Calculated properties

We ran PBEsol on adsorbed atomic C on the (100) surface of TiN (space group Fm-3m) (unreconstructed, with the step along [010], on the vicinal (501) surface with terraces 10.5 Å wide, one C per 8.4 Å of step, with C at the step, bonded to 1 N of the step's edge and 1 Ti of the terrace) (remark: not checked against measurements; the surface rearranges with the guest at the step, so a lower structure may exist; on a coarse k-mesh; may be a saddle) and found that its energy above the most favorable binding site at the step is 0.68 eV.
We ran PBEsol on O atom adsorption on the (111) surface of cobalt (Co) (space group No. 225) (unreconstructed (332) vicinal face with 11.3 Å terraces, close-packed B ledges (triangular microfacets) decorated with one oxygen atom per 7.3 Å, each attached to 1 Co of the ledge's top edge) (remark: not checked against measurements; on a coarse k-mesh; may be a saddle) and found that its energy above the most favorable binding site at the step is 1.48 eV.